Q: What does r²SCAN, initial state alone give for wadeite-type Rb2SnSi3O9 (element: Si)?
A: The average Si 2p3/2 binding energy in the initial-state approximation is 97.34 eV and the range of initial-state Si 2p3/2 binding energies across sites is 0.00 eV.